Si3N4/Si(001) interface, N atom (bonded to 1 H at 1.02 Å and 2 Si at 1.70 to 1.73 Å; 0.5 Å from the defect's centre; 0.1 Å into the amorphous Si3N4 from the interface) at an N dangling bond (backed by two Si) with added H (charge +2; 0.1 Å into the amorphous Si3N4 from the interface) in a stack by PBEsol ΔSCF on HSE06 geometries (remark: atoms' shifts narrowly missed their lab check; one small model of the interface; includes a wider rearrangement of the stack) -> N 1s binding energy shift with respect to the same atom without the defect 0.59 eV, N 1s chemical shift due to initial-state effects, relative to the same atom in the defect-free system 0.68 eV, contribution of final-state screening to the nitrogen 1s XPS shift compared with the same atom without the defect -0.09 eV
alpha-quartz silicon(IV) oxide, Te dopant on an O site, charge +1, spin 1/2, about C1 symmetry, nucleus: O with 2 Si at 1.62 to 1.63 Å, 3.13 Å from the atom with the most spin by DFT-HSE06 -> ¹⁷O isotropic hyperfine coupling constant -5.00 MHz, electron–nuclear dipolar coupling constant T for ¹⁷O (A∥ = A_iso + 2T) -2.96 MHz, ¹⁷O NQCC -5.59 MHz, η_EFG 0.01, Voronoi atomic spin population ρ 0.023 electrons, Ns↑ − Ns↓ in the atom's PAW sphere 0.001 electrons
near-interface V_O–F defect in the m-HfO2(001)/a-SiO2 stack, 2.0 Å from interface 1 on the amorphous SiO2 side by DFT-HSE06 (remark: one site in one model; this method missed its lab check) -> trap level Et(+1/-1) above EV of monoclinic HfO2 4.81 eV
amorphous gallium zinc oxide with an atomic Ga:Zn ratio of 1:2, O atom (neighbours Ga at 1.83 Å (which has 4 O), Zn at 1.88 Å (4 O), Zn at 1.92 Å (4 O); 3.75 Å from the defect) at an O vacancy (charge +2; the missing O was bonded to 1 Ga and 2 Zn; nearest metals Zn at 2.4 Å, Ga at 2.4 Å, Zn at 3.0 Å, Zn at 3.2 Å and Zn at 3.5 Å), spectral broadening 1 eV, measured ZnO peak used as the energy calibration standard by r²SCAN with half a core hole (remark: such values missed their lab check; a learned potential made the glass) -> oxygen K-edge XAS onset (0.25 Mb cross-section threshold) 531.99 eV, O K-edge absorption centroid position in the 528–548 eV window 539.13 eV, position of the 1st of 3 absorption peaks at the O K edge 536.9 eV, absorption peak position E_peak at the O K edge (peak 2 of 3) 538.8 eV, O K-edge absorption peak energy (3rd of 3 peaks) 544.6 eV
ferroelectric orthorhombic hafnium(IV) oxide, Si dopant on a Hf site adjacent to a N dopant on an O site, charge -1, at a 4-fold site of O, C1 symmetry, local vibrational mode: the 3rd highest of 3 by DFT-r2SCAN (remark: the structure may be metastable in r2SCAN; may lie within the host's longitudinal optical band) -> fractional contribution of the defect's nitrogen atom to the kinetic energy of the mode 0.21, fractional contribution of the defect's silicon atom to the kinetic energy of the mode 0.20, modal KE fraction (O neighbour, 1.67 Å from defect Si) 0.12, modal KE fraction (O neighbour, 1.68 Å from defect Si) 0.10, kinetic energy distribution (KED) fraction for one oxygen atom in the vicinity of the defect 0.08, modal KE fraction (O neighbour, 1.71 Å from defect Si) 0.03
otherwise H-terminated Si(110), band of the symmetric As-H stretch of AsH2 bonded to Ge (mixed with the Si-H stretch of SiH bonded to three Si; one mode per cell) at the reacting site after the step AsH3(g) → AsH2* + H* (at two bonded surface atoms (bare Ge and bare Ge)), 1.3 nm² supercell by DFT-PBEsol (remark: the product may have lower forms) -> mean bond length ⟨r⟩ of the stretching bonds 1.534 angstrom
β-gallium sesquioxide, Fe dopant on a Ga site adjacent to an Al dopant on a Ga site, charge +1, spin 2, on the Ga site with 6 O at a mean 2.00 Å and the Ga site with 6 O at a mean 2.00 Å, about C1 symmetry, nucleus: Ga with 4 O at 1.82 to 1.90 Å, 3.29 Å from the atom with the most spin by PBEsol on HSE06 geometries (remark: the ground state is unsure) -> ⁶⁹Ga quadrupole coupling constant 20.3 MHz, Voronoi atomic spin population ρ 0.007 electrons
4H-SiC [P63mc], Ti on Si's site next to a vacancy of Si, on the hexagonal site of Si and the quasi-cubic site of Si, net spin 2 μB at charge 0 and 3 μB at charge -1, in a metastable form at charge 0 by HISS + one-dimensional multiphonon theory with HSE06 coupling (remark: the same atoms are lower as another defect; may be a broken-symmetry spin state; the spin is unsure; the pair isn't bound at some charges; other routes probably dominate; such values missed their lab check badly, and real capture can be far faster) -> hole capture cross-section σp at room temperature via direct multiphonon emission, defect charge q = -1 before capture 5.4e-20 cm²
amorphous oxide with a metal composition of In:Ga:Zn = 3:2:1, O atom (bonded to 2 In, 1 Ga and 1 Zn at 1.89 to 2.28 Å), undefected host, quenched structure no. 5 by DFT-r2SCAN (remark: such values missed their lab check; a learned potential made the glass) -> C_Q(¹⁷O) -2.56 MHz, quadrupolar asymmetry 0.87
tetragonal (P42/nmc) Hf0.25Zr0.75O2 with Ga on 12.5% of the cation sites and compensating vacancies on 3.12% of the O sites, stress-free, one quasi-random Zr21Hf7Ga4O62 cell by r²SCAN+rVV10 (remark: this method missed its lab check; the polar phase is strongly distorted; the tetragonal cell is distorted, and is tetragonal only on average) -> total energy difference with respect to the polar Pca2_1 polymorph -37.6 meV per formula unit
rutile GeO2 (P42/mnm) with a 4.17% W fraction on the Ge sublattice (1.5×10²¹ cm⁻³), periodic neutral dopants, r2SCAN lattice of the undoped material, dopant site symmetry mmm, SOC not included by LAK on r²SCAN geometries (remark: not checked against measurements; another form is close in energy, and other methods may prefer it) -> calculated E − E_VBM of the second-lowest majority-spin impurity band in the gap, band average 2.83 eV, calculated bottom of the second majority-spin impurity band from the bottom of the gap, above the valence-band edge 2.80 eV, calculated E_max of the second-lowest majority-spin gap-state band above the VB edge 2.88 eV, occupation of the second-lowest majority-spin in-gap impurity band 100 %, on-site W contribution to the second-lowest majority-channel impurity band in the forbidden gap 70 %, projected weight on the tungsten dopant's neighbours of the second-lowest majority-spin impurity band in the band gap 19 %
bare monoclinic WO3(001), ordered monolayer of the carboxylic acid C8H8O2 (R-COOH → RCOO* + H*, R = benzyl, H* on a surface anion) by rev-vdW-DF2 (remark: not checked against measurements; a small difference, which magnifies errors; at one density or more, protons moved, so the layer isn't quite the equation's product) -> grafting energy per additional molecule between grafting densities of 1.84 and 3.69 nm⁻² (negative = favourable) -1.7 eV
amorphous In-Ga-Zn oxide (In:Ga:Zn = 1:3:6), Ga atom (bonded to 5 O at 1.83 to 2.20 Å), defect-free, quenched sample 5 by DFT-r2SCAN (remark: such values missed their lab check; a learned potential made the glass) -> ⁷¹Ga C_Q 27.8 MHz, quadrupolar asymmetry 0.42
amorphous oxide with a metal composition of In:Ga:Zn = 1:4:1, O atom (bonded to 2 Ga and 1 Zn; 2.54 Å from the defect) at an O vacancy holding one H (charge -1; as H on metal; the missing O was bonded to 2 Ga and 1 Zn; nearest metals Ga at 1.3 Å, Ga at 1.7 Å, Zn at 2.1 Å, Ga at 3.0 Å and Ga at 3.5 Å) by LAK on r²SCAN geometries (remark: such values missed their lab check; a learned potential made the glass; metals trap two of the electrons, and in HSE06 such forms are almost never as stable as charge +1; the sign means little, as η is near 1) -> C_Q(¹⁷O) 4.93 MHz
formation of 2 O* from surface-bound O2 on the (211) facet of Rh with 1.7 Cp rings per nm² already adsorbed, 1.78 nm² surface supercell by optB88-vdW//rev-vdW-DF2 (remark: not checked against measurements; it may split as it lands; the search may have missed a lower arrangement of the layer) -> energy of reaction with all species adsorbed separately -2.45 eV
the second transition state in the aqueous cleavage of the Ga-N bond of Ga(NH2)2(NH3)-NHGa(NH2)2(NH3) (a cluster model of GaN) by H3PO4, 3 further explicit waters, etchant at 1 mol/L, a path on which the metal first binds the new group; at this point: Ga-N breaks by ωB97M-V/SMD//B3LYP-D4 -> Wiberg bond order (WBO) of the gallium–nitrogen bond to the leaving group 0.09, IAO partial charge of the central Ga 1.26 e, IAO partial charge of the leaving nitrogen atom -1.00 e
Mg/Nb co-substituted HfO2 (monoclinic, P21/c) with cation fractions of 3.12% and 6.25%, respectively, zero pressure, one Hf29Nb2MgO64 SQS by r²SCAN+rVV10 -> beta angle of the monoclinic unit cell 99.2 degrees, crystal volume per cation-sublattice site 34.03 Å³
BAs (F-43m) with Be replacing 1.56% of the B atoms (5.7×10²⁰ cm⁻³), periodic neutral impurities, r2SCAN lattice of the undoped host, spin-orbit coupling neglected by DFT-r2SCAN (remark: the same calculation in HSE06 missed its lab check) -> m_opt (pristine host, rigid-band model, equal hole density) 0.327 m_e, unscreened intraband plasma energy ħω_p of the dopant-free host with the Fermi level rigidly shifted to the same hole density 1.55 eV
free-standing (110)-cut membrane of rutile-structured TiO2 (P42/mnm) comprising 6 cationic layers, 2×1 surface cell, unpassivated surfaces, 2 Lu_Ti and 1 V_O per 38 Å² supercell, dopants in the central layers of the slab by r²SCAN on r²SCAN+rVV10 geometries (remark: not checked against measurements) -> solution energy (taking up bixbyite Lu2O3 and giving off rutile TiO2) 1.214 eV per Lu, magnitude of the doping-induced change in the vacuum-level step 0.91 eV
2H-MoTe2 [P63/mmc], Gd on Mo's site by r²SCAN+rVV10 with HSE06 band edges (remark: the carriers may be the host's own; such peaks were too low in GaN; this method missed its lab check on levels) -> luminescence band maximum for radiative capture of an electron by the defect with charge 0 0.63 eV
β-Si3N4(0001) terminated with 6.0 NH2 and 6.0 NH groups per nm², reaction Ta-N-H* + TiCl4 → Ta-N-TiCl3* + HCl (next cycle's ligand exchange; following N-H* + TaCl5 → N-TaCl4* + HCl and then N-TaCl4* + NH3 → N-TaCl3(NH2)* + HCl and then N-TaCl3(NH2)* + NH3 → N-TaCl2(NH2)2* + HCl and then N-TaCl2(NH2)2* + NH3 → N-TaCl(NH2)3* + HCl and then N-TaCl(NH2)3* + NH3 → N-Ta(NH2)4* + HCl; the grafted Ta is bonded to one NH of the surface), 1.50 nm² surface cell by r²SCAN+rVV10 -> reaction-induced change in the cell's outward surface dipole, with any gaseous byproduct removed, relative to the surface before the step -0.61 e Å
single F atom inserted into amorphous Al60Ti40, energetically most favourable site in one cell, with titanium neighbours 2.00, 2.03, 2.06 and 2.08 Å away, ZPVE omitted by DFT-r2SCAN (remark: not checked against measurements; a learned potential made the glass) -> energy change per atom on dissolving from F2 gas into the most stable site -3.83 eV
aqueous-phase scission of the silicon–germanium bond in SiH2(GeH3)-GeH3 (a molecular model for SiGe) by the OH⁻ ion, no further explicit waters, etchant at 1 mol/L, associative path by B3LYP-D4/C-PCM (remark: this method missed its lab check; with so few waters the barrier may be far off; ωB97M-V's barriers for Ge and SiGe are far above those from measured etch rates) -> ΔG at 25 °C from the lower to the upper of the two points defining the ωB97M-V barrier 31.4 kJ/mol
scission of Ti(CH3)Cl3* into TiCl3* and CH3* on Si-terminated TiSi2 (111) in the C54 structure, precovered with 10.3 Cl atoms per nm², 1.36 nm² surface supercell by r²SCAN+rVV10//rev-vdW-DF2 (remark: the same calculation in rev-vdW-DF2 missed its lab check on clean surfaces' barriers; the layer has a lower arrangement that the search missed; the surface itself rearranges; counts from the reactant's rearranged layer; may include a further rebuilding of the surface) -> TS energy vs. gas-phase reactant 0.73 eV
tetragonal SrTiO3 [I4/mcm], Rh on Ti's site, net spin 1 μB at charge 0 and 0 μB at charge -1 by DD-r²SCAN (remark: depends on the cell's size; may include a distortion of the host itself; such barriers missed their lab check, and real ones can be far lower) -> ΔEb for electron capture, q = 0 (classical, from potential energy curves along the configuration coordinate) 0.62 eV, Marcus-theory energy barrier to electron capture, initial charge 0 0.60 eV, non-radiative hole-capture barrier by Marcus theory, starting from charge state -1 0.13 eV
splitting of surface-bound SiCl3N(CH3)2 into surface-bound SiCl2N(CH3)2 and one chlorine adatom on the nickel/silicon-terminated (010) face of NiSi (b the shortest axis, c the longest) by rev-vdW-DF2 (remark: this method missed its lab check) -> activation energy (Ea) relative to the adsorbed reactant state 0.16 eV, TS energy vs. gas-phase reactant -0.51 eV
α-aluminum(III) oxide [#167], Na dopant on an Al site, overall spin moment 2 μB when the defect charge is 0, 1 μB when it is -1 by DD-r²SCAN (remark: such values missed their lab check) -> vertical emission energy for recombination of a conduction band electron with the defect in charge state 0 6.32 eV, vertical excitation energy from the defect level to the CBM, initial charge state -1 9.48 eV, vertical photoluminescence energy for hole capture at charge -1 0.67 eV, optical ionization energy (vertical) for hole detrapping from charge 0 3.83 eV
NH-terminated TiN(111) (1 ML of NH on the sites of the next N layer), N atom (in C4H12NSi; bonded to 2 C and Si) of the adsorbed product of the step N-H* + SiH2(NEt2)2 → N-SiH2(NEt2)* + HNEt2, surface coverage 1.08 nm⁻² by r²SCAN ΔSCF on r²SCAN+rVV10 geometries (remark: not checked against measurements; an idealized termination; the product may have lower forms) -> initial-state part of the N 1s shift (relative to N bonded to 2 C and Si in gaseous SiH2(NEt2)2, after adding the adsorbate-free surface's work function) -0.44 eV
bare Ni(111), ordered monolayer of the amine C12H27N (R-NH2 → RNH2*, R = dodecyl) by rev-vdW-DF2 (remark: this kind of calculation missed its lab check) -> packing density with the lowest energy per molecule among 3.85, 4.81 and 5.5 3.85 molecules/nm²
germanium(II) telluride (GeTe) [#160], polar rhombohedral structure, in compression along [10-10], other stresses relaxed by DFT-r2SCAN (remark: past the first instability in r2SCAN) -> compressive true stress σ_true at 10% compressive strain 5.05 GPa, compressive true stress σ_true at 12% compressive strain 5.31 GPa, compressive true stress σ_true at 14% compressive strain 6.04 GPa, compressive true stress σ_true at 16% compressive strain 6.95 GPa, compressive true stress σ_true at 18% compressive strain 7.86 GPa, compressive true stress σ_true at 19% compressive strain 8.23 GPa
low-density amorphous InGaZnO4 (4.75 g/cm³), Ga atom (neighbours O at 1.81, 1.84, 1.90 and 1.91 Å; nearest metal Ga at 2.80 Å; 4.74 Å from the defect) at an O vacancy with one H 4.1 Å away (charge 0; as H on metal; the missing O was bonded to 1 In and 2 Ga; the metals nearest to the vacant site are In at 1.7 Å, Ga at 2.3 Å, Zn at 2.3 Å, Zn at 3.8 Å and Ga at 3.8 Å) by HSE06 on r²SCAN geometries (remark: a learned potential made the glass; this form is never the stable one in HSE06) -> Ns↑ − Ns↓ in the atom's PAW sphere 0.004 electrons, p component of the local spin magnetization in the PAW sphere 0.005 electrons, d component of the site-projected spin magnetisation (PAW sphere) 0.001 electrons
V at the bcc Mo Σ9 (114)[1-10] symmetric tilt GB, solute on the Mo site 1.3 Å away from the interface plane, boundary area of 0.84 nm² per solute atom by DFT-r2SCAN (remark: this method missed its lab check) -> solute segregation energy, referenced to a substitutional site in bulk Mo (negative values favour segregation) 0.14 eV